First-principles data

formula & case & method & result \\
\hline
gas-phase reaction MoO2Br2 + SiH3OH → MoO(OSiH3)(OH)Br2 & second reactant: a molecular model of a lone silanol, in its smallest model; surface modeled: silica & ωB97X-D3(BJ) & activation entropy at 298 K and 1 bar (from separated reactants, singlet path) -174.0 J/(mol K); zero-point contribution to the activation enthalpy (from separated reactants, singlet path) -4.2 kJ/mol \\
gas-phase abstraction Ru(PhEt)(chd) + OH → Ru(cyclo[C(CH2CH2)CHCHCHCHCH])(chd) + H2O & PhEt: ethylbenzene, chd: 1,3-cyclohexadiene & ωB97X-D3(BJ) & activation entropy at 298 K and 1 bar (from separated reactants, doublet path) -152.6 J/(mol K); zero-point contribution to the activation enthalpy (from separated reactants, doublet path) -4.1 kJ/mol \\
the gas-phase oxidative addition Rh(EtCp)(CO) + NH3 → RhH(EtCp)(NH2)(CO) & - & ωB97X-D3(BJ) & activation entropy at 298 K and 1 bar (from separated reactants, singlet path) -159.4 J/(mol K); zero-point contribution to the activation enthalpy (from separated reactants, singlet path) 0.8 kJ/mol \\
formation of WCl4 and CO2 from WOCl4 and CO by gas-phase O-atom transfer & - & ωB97X-D3(BJ) & activation entropy at 298 K and 1 bar (from separated reactants, triplet path) -109.1 J/(mol K); zero-point contribution to the activation enthalpy (from separated reactants, triplet path) -1.2 kJ/mol \\